Calculated properties

| formula | symmetry | system | functional | result |
|---|---|---|---|---|
| Ga₂InAs₂Sb | #44 | - | MACE-MPA-0 (machine-learned potential) | Hill shear modulus 23.47 GPa; Young's modulus E in the Hill approximation 60.67 GPa; ν_VRH 0.293; estimated Vickers hardness (empirical correlation) 3.544 GPa; longitudinal wave velocity of the polycrystalline aggregate 3.897 km/s; v_t (polycrystal) 2.110 km/s |
| Sc4Ge2O | I4/mmm | (100) surface, 10.3 Å film | DFT (LDA) | D(E) averaged from about 0.2 eV below to about 0.2 eV above E_F 0.999 states/eV per atom |
| Sc2FeAl4Ge2 | I4/mmm | (100) surface, 6.0 Å film | DFT-PBEsol | surface energy γ 1.61 J/m2 |
| CaAlB3O7 | Cmme | neutral Ca vacancy, 48-atom cell, from the pure elements | DFT-PBEsol | formation energy E_f 10.43 eV |
| IrScO₄(001) slab | #14 | 10.6 Å film | SevenNet-0 (machine-learned potential) | surface energy γ 0.83 J/m2 |
| SrCu4As2 | P42/mnm | neutral As interstitial, 28-atom cell | DFT-HSE06 | D(E) averaged from about 0.4 eV below to about 0.4 eV above E_F 0.191 states/eV per atom |
| Pt₄BaSi₄ | #87 | Cs atom occupying a Ba lattice site, 1 in 4 | DFT-HSE06 | energy of substitution 2.00 eV |
| Al₃Ni₂Mn(110) slab | #123 | 4.0 Å film | DFT (LDA) | magnetization M 0.57 Bohr magnetons per atom |
| YLaSbO₂(100) slab | #107 | 9.8 Å film | MACE-MPA-0 (machine-learned potential) | surface energy γ 0.65 J/m2 |
| TaYN₂O(010) slab | #26 | 6.1 Å film | r²SCAN+D3(BJ) | ionisation energy 5.33 eV |
| ordered Sn₀.₅Ge₀.₅Se | #156 | neutral Ge vacancy (site 2 of 3), 36-atom cell | DFT-PBEsol | theoretical HOMO-LUMO energy gap ΔE_HL 0.000 eV |
| Zn₂CaCs₂SeS₃ | #8 | - | DFT-HSE06 | average distance from S to the nearest atom 2.340 angstrom; average distance from Se to the nearest atom 2.525 angstrom |